{"compound": "Si3C", "space_group": "Imm2", "method": "r²SCAN", "mean separation ⟨d⟩ between carbon and its 4 closest neighbors [angstrom]": 1.948}
{"compound": "ordered InTe0.5Se0.5", "system": "phosphorus atom occupying a tellurium lattice site (PTe) in a sheet, 25% P-doped", "method": "PBE", "cell spin magnetic moment [μB]": 1, "maximum atom-resolved spin moment [μB]": 0.159}
{"compound": "In3P2Sb", "space_group": "P3m1, No. 156", "system": "tin atom occupying an antimony lattice site (SnSb), 1 out of 4", "method": "r2SCANh", "calculated energy gap between occupied and unoccupied states [eV]": 0.000}
{"compound": "4H-tin diselenide", "system": "two-dimensional structure, 5 monolayers", "method": "r2SCAN+D3(BJ)", "remark": "doubtful", "VBM depth below vacuum [eV]": 6.08}
{"compound": "NiMoP2", "space_group": "P63/mmc, No. 194", "method": "LDA", "density of electronic states g(E) within roughly 0.4 eV on either side of the Fermi level [states/eV per atom]": 0.347}
{"compound": "4H-zinc sulfide", "system": "phosphorus atom occupying a sulfur lattice site (PS) (site 1 of 2), 25% P-doped", "method": "r²SCAN", "lattice constant a [angstrom]": 3.758, "unit-cell parameter c [angstrom]": 12.79, "average bond length at the dopant site (4 nearest neighbors) [angstrom]": 2.369, "ΔV_atom/V_atom [%]": 0.006}
{"compound": "ordered In0.4Ga0.6As", "space_group": "C2, No. 5", "method": "PBE+D3", "remark": "doubtful: the gap is so narrow that the bands may be crossed or inverted", "calculated VBM–CBM gap [eV]": 0.04, "expt.": "In0.4Ga0.6As (alloy, F-43m): band gap = 0.9 eV (polycrystal, direct, n-type, extrapolated to 0 K, optical absorption)"}
{"compound": "CuPt-type In0.5Ga0.5P(11-20)", "system": "8.0 Å thick film", "method": "LDA", "VBM depth below vacuum [eV]": 5.51}
{"compound": "hafnium ditelluride", "space_group": "P-3m1, No. 164", "system": "two-dimensional structure, 4 monolayers", "method": "PBE+D3(BJ)", "calculated VBM–CBM gap [eV]": 0.00}
{"compound": "VCrBr3Cl3", "system": "two-dimensional structure", "method": "PBEsol", "maximum atom-resolved spin moment [μB]": 2.893}
{"compound": "millerite (nickel(II) sulfide)", "method": "PBEsol", "lattice constant a [angstrom]": 9.409, "unit-cell parameter c [angstrom]": 3.093, "calculated density [g/cc]": 5.720, "average distance from each atom to its closest neighbor [angstrom]": 2.211, "shortest interatomic distance [angstrom]": 2.211, "expt.": "a = 9.616, c = 3.152 Å (millerite, 298 K, X-ray diffraction), density = 5.3 g/cm³ (millerite)"}
{"compound": "NaSr2LaTi4O12", "space_group": "P-42m, No. 111", "system": "neutral sodium on the titanium site (NaTi), 40-atom supercell, referenced to the pure elements", "method": "SevenNet-l3i5 (machine-learned potential)", "formation enthalpy [eV]": 10.56}
{"compound": "ordered W0.5Mo0.5Si2(100)", "space_group": "C2/m, No. 12", "system": "15.6 Å thick film", "method": "PBEsol", "density of electronic states g(E) within roughly 0.2 eV on either side of the Fermi level [states/eV per atom]": 0.309}
{"compound": "Mg3CdZn4O8", "space_group": "P3m1", "method": "MACE-MPA-0+D3(BJ) (machine-learned potential)", "K0 [GPa]": 125}
{"compound": "1T-hafnium diselenide", "space_group": "P-3m1, No. 164", "system": "two-dimensional structure, 2 monolayers", "method": "HSE06@PBE", "VBM depth below vacuum [eV]": 5.88}
{"compound": "KLiTa2O6", "space_group": "R3", "method": "mBJ", "CBM effective mass [m_e]": 0.80}
{"compound": "RbAuS(100)", "space_group": "Cmcm, No. 63", "system": "6.6 Å thick film", "method": "PBEsol", "γ_surf [J m-2]": 0.18}
{"compound": "Na8Tl2ClF7Br2", "space_group": "Pm, No. 6", "method": "PBEsol", "remark": "doubtful: the cell and its end members may not have kept one structure", "formation energy referenced to the R-3m phases of Na4TlCl4Br and Na4TlF4Br [meV per atom]": 10.95}
{"compound": "cubic calcium fluoride(111)", "system": "15.9 Å thick film", "method": "PBE", "VBM depth below vacuum [eV]": 8.05, "expt.": "CaF2 (Fm-3m): ionisation energy = 11.96 eV (printed as work function, counted from valence band top)"}
{"compound": "ordered Hf0.5Ti0.5Ge(010)", "space_group": "Amm2, No. 38", "system": "7.5 Å thick film", "method": "PET-OMat-S (machine-learned potential)", "γ_surf [J m-2]": 1.48}
{"compound": "TaWSi4(010)", "space_group": "Cmmm, No. 65", "system": "15.9 Å thick film", "method": "revPBE", "density of electronic states g(E) within roughly 0.2 eV on either side of the Fermi level [states/eV per atom]": 0.350}
{"compound": "GeSi2N4", "space_group": "Pm, No. 6", "system": "carbon atom occupying a nitrogen lattice site (CN) (site 3 of 8), 1 out of 16", "method": "PBE", "cell spin magnetic moment [μB]": 1, "maximum atom-resolved spin moment [μB]": 0.872}
{"compound": "ordered Sc0.75In0.25N", "space_group": "C2/m, No. 12", "method": "PBEsol", "heat of formation [eV/atom]": -1.73}
{"compound": "orthorhombic ruthenium diboride(100)", "system": "5.7 Å thick film", "method": "optB88-vdW", "remark": "doubtful: it includes the strain energy of another functional's geometry", "γ_surf [J m-2]": 2.71}